Crystal & Symmetry & Case & Theory & Remark & Result \\
\hline
lead tin sulfide (Pb$_3$SnS$_4$) & No. 123 & +2.4% biaxial strain in the (110) plane & LAK & - & volume 28.8 Å³/atom \\
Ga$_3$P$_2$As & No. 156 & - & PET-OMat-S (machine-learned potential) & - & lowest optical phonon at the zone centre (negative if imaginary) 60.87 cm⁻¹ \\
Cs$_3$BrI$_2$ & No. 123 & +1.5% biaxial strain in the (001) plane & DFT-PBEsol & - & electron effective mass 0.29 m_e \\
Ga$_3$N$_2$P & No. 186 & - & MACE-MPA-0 (machine-learned potential) & - & volume 14.4 Å³/atom \\
lithium nickel fluoride (LiNiF$_4$) & No. 65 & - & DFT (LDA) & without LO-TO splitting & highest zone-center phonon 644 cm-1 \\
HfZrGe2 & Pmmn & - & LAK & - & density of states within about 0.4 eV of the Fermi level 0.372 states/eV per atom \\
Sb4N3F3 & C2/m & - & DFT-PBE & - & computed band gap 0.26 eV \\
niobium vanadium oxide (NbVO$_4$) & No. 109 & on the lattice of TiVO4 & DFT-PBEsol & - & density of states within about 0.4 eV of the Fermi level 0.409 states/eV per atom; spin polarisation near the Fermi level 59.14 %; largest spin moment on one atom 1.541 μB \\